* a-InGaZnO4 (cooling rate 270 K/ps), Zn atom (neighbours O at 1.92, 1.96 and 1.97 Å; H at 1.78 Å; nearest metal Ga at 2.97 Å; 1.78 Å from the defect) at an O vacancy holding one H (charge +1; as H on metal; the missing O was bonded to 2 In and 2 Zn; nearest metals Zn at 2.0 Å, Zn at 2.0 Å, In at 2.1 Å, Zn at 3.2 Å and Ga at 3.3 Å): HSE06 on r²SCAN geometries (remark: such values missed their lab check; a learned potential made the glass; includes a lasting rearrangement of the glass) ⁶⁷Zn NQCC (C_Q) -14.0 MHz, electric-field-gradient (EFG) asymmetry η 0.57